Calculated properties

Ba2Ga2O5 (space group Pbca) | DFT-r2SCAN | bulk elastic modulus: 78 GPa
InSbSe (space group Pnma), temperature: 600, bands: hse06, carriers: holes, doping: 19 | r²SCAN's bands fitted to HSE06's (with spin-orbit coupling) | input bandgap (HSE06+SOC): 1.39 eV
ordered ZnTe0.5S0.5 (space group I-42d), temperature: 300 | DFT-HSE06 | HSE06 BTE lattice thermal conductivity κL in the best-conducting direction at 300 K: 13.94 W m-1 K-1 | isotropic average of κl at 300 K in the absence of isotopic disorder (HSE06 Boltzmann transport calculation): 14.51 W m-1 K-1 | Γ_4ph/Γ_total of heat-carrying phonons (HSE06, 300 K): 18.1 % | phonon mean free path at which the normalized cumulative κL reaches 0.5 (BTE with HSE06, T = 300 K): 210.1 nm | κL along a at 300 K (HSE06, BTE): 13.48 W m-1 K-1 | lattice thermal conductivity κb at 300 K from HSE06 BTE calculations: 13.48 W m-1 K-1
(31-1) Ti2W2C3 surface (space group C2/m) | DFT-r2SCAN | surface energy γ: 1.99 J/m²
CaCdO2 (space group P4/mmm), carriers: electrons | HSE06 with spin-orbit coupling where it matters, at 300 K | HSE06 electron DOS mass: 0.23 m0
PdAgTl (space group P6_3/mmc) | r²SCAN+rVV10 | mean atomic volume: 18.2 A^3/atom
MgAl2GeN4 (space group I-42m) | DFT-HSE06 | theoretical lowest direct bandgap: 4.73 eV | crystallographic density Dx: 3.90 g cm⁻³ | ΔE vs. competing phases: 41 meV/atom
GaNbO4 (space group C2/m) | DFT-r2SCAN | ΔEf: -2.57 eV per atom
Ag6Au3In (space group P2_1/m) | DFT-r2SCAN | bulk elastic modulus: 109 GPa
AgAsSe (space group Pnma) | DFT-r2SCAN | ΔEf: -0.09 eV per atom
Bi3InTa4O16 (space group P1) | MPB, on r²SCAN with the gap of HSE06 | min. pitch of two adjacent waveguides operating at 450 nm: 572 nm
ordered Mg0.5Hg0.5Te (space group R3m) | r²SCAN+rVV10 | total magnetic moment per atom: 0.00 μB per atom